Computed values

BaMg(CO3)2 (barium magnesium carbonate) (No. 148) by r²SCAN -> unsigned quadrupole coupling constant (QCC) of O 7.56 MHz, O NQR frequency ν_NQR (highest line) 2.00 MHz
BaAu4Ga2Al (No. 166) by r²SCAN -> unsigned quadrupole coupling constant (QCC) of Ga 30.4 MHz, Ga NQR frequency ν_NQR (highest line) 15.2 MHz, Al-site V_zz 0.36 ×10²¹ V/m², asymmetry parameter of the electric field gradient at Al 0.00, unsigned quadrupole coupling constant (QCC) of Al 1.28 MHz, Al NQR frequency ν_NQR (highest line) 0.385 MHz